DFT results

niobium in Fddd / DFT-r2SCAN / DOS near EF (about ±0.2 eV): 1.062 states/eV per atom / average vF: 5.842 10⁵ m/s
Ga2AlBP4 in Amm2 / r2SCAN+D4 (remark: doubtful) / ε∞ (isotropic average): 9.250 / long-wavelength index of refraction (isotropic average): 3.041
TiNiCu₂ in P4/nmm / DFT-HSE06 / DOS near EF (about ±0.2 eV): 0.343 states/eV per atom
wurtzite zinc oxide in P6₃mc, (101̄0) plane strained biaxially by -1.5% / DFT-r2SCAN / c: 5.133 angstrom / mass density: 5.796 g/cm3 / nearest-neighbor distance averaged over all atoms: 1.962 angstrom / shortest Zn nearest-neighbour distance: 1.962 angstrom / maximum distance from Zn to its first-shell neighbors: 1.972 angstrom / lattice strain perpendicular to the (101̄0) planes: 1.746 %; vs experiment: unstrained ZnO (P63mc): a = 3.249, c = 5.206 Å, density 5.67 g/cm³ (298 K)
W₃TiSe₄Te₄ in Pmm2 / DFT-r2SCAN (remark: doubtful: it includes the strain energy of another functional's geometry) / E_f: -0.46 eV per atom
BaRuZnGe₂ in I4̄m2 / DFT-HSE06 / DOS near EF (about ±0.2 eV): 0.441 states/eV per atom
MgYNi₂Bi₂ in P3̄m1 / DFT-PBEsol / DOS near EF (about ±0.2 eV): 0.422 states/eV per atom / VRH shear modulus G: 30.25 GPa / VRH-averaged elastic modulus E: 81.22 GPa / stiffness matrix element C11: 147.0 GPa / stiffness matrix element C12: 83.11 GPa / stiffness matrix element C13: 55.83 GPa
ScNbCr₄ in F4̄3m / DFT-HSE06 / E_f: 0.76 eV per atom